Compound  Space group  Theory  ΔHf [eV atom⁻¹]
Sn₂BaSb₂  R-3m, No. 166  r²SCAN+rVV10  -0.54